Calculated properties

low-density amorphous InGaZnO4 (4.75 g/cm³), O atom (bonded to 1 In, 1 Ga and 2 Zn; 3.24 Å from the defect) at an O vacancy (charge 0; the missing O was bonded to 1 Ga and 2 Zn; nearest metals Ga at 1.5 Å, Zn at 1.7 Å, Zn at 2.8 Å, In at 3.1 Å and Ga at 3.6 Å)
functional: LAK on r2SCAN geometries
remark: such values missed their lab check; a learned potential made the glass; the sign means little, as η is near 1
¹⁷O quadrupole coupling constant (C_Q): 1.46 MHz